Calculated properties

formula  symmetry  functional  mixing enthalpy with respect to Fd-3m Mg2GeO4 and Fd-3m Mg2SnO4 [meV atom⁻¹]
Mg4SnGeO8  F-43m, cubic  RPA@r2SCAN  8.387